crystal  space group  case  theory  remark  ¹⁷⁷Hf principal hyperfine coupling constant (smallest in magnitude) [MHz]  ¹⁷⁷Hf A-tensor eigenvalue of intermediate magnitude [MHz]  largest-magnitude principal value of the ¹⁷⁷Hf hyperfine tensor [MHz]
polar orthorhombic HfO2  Pca21, #29  lanthanum incorporated on the hafnium sublattice, charge +1, spin 1, about C1 symmetry, nucleus: Hf with 7 O at 2.03 to 2.26 Å, 8.28 Å from the atom with the most spin  HSE06 hybrid DFT  a lower, rearranged state exists; the defect's images may have set the spin's place; the electron may be partly the host's own; the isotropic part lacks core polarization  3.81  3.91  11.4
ordered Hf0.5Zr0.5O2  Pc, #7  complex formed by yttrium incorporated on the zirconium sublattice and yttrium incorporated on the zirconium sublattice, polar orthorhombic phase, Hf and Zr in alternate (001) planes, charge -1, spin 1/2, about C1 symmetry, nucleus: Hf with 7 O at 2.05 to 2.21 Å, 2.17 Å from the atom with the most spin  HSE06 hybrid DFT  this charge is never the stable one; the isotropic part lacks core polarization  -18.3  -19.7  -20.9